DFT results

Within r2SCAN+SOC, a Ti substitutional on Ta (TiTa) (next to 10 Co and 2 Rh) in monoclinic Co8 Rh1 Ta3 (No. 10) (site fraction 1/6) is found to have a near-Fermi-level density of states (DOS, window half-width ≈ 0.4 eV) of 0.837 states/eV per atom.
monoclinic Ir1 Ti1 Zr1 (No. 12) was studied in r2SCAN+SOC, where its near-Fermi-level density of states (DOS, window half-width ≈ 0.4 eV) equals 0.727 states/eV per atom.
Within PBEsol, rhombohedral C2 Nb1 Ta1 (No. 166) is found to have a near-Fermi-level density of states (DOS, window half-width ≈ 0.4 eV) of 0.337 states/eV per atom.
A Cu substitutional on Ni (CuNi) in hexagonal Al9 Ba1 Ni2 (No. 191) (site fraction 1/4) was studied in LAK, where its near-Fermi-level density of states (DOS, window half-width ≈ 0.4 eV) equals 0.344 states/eV per atom.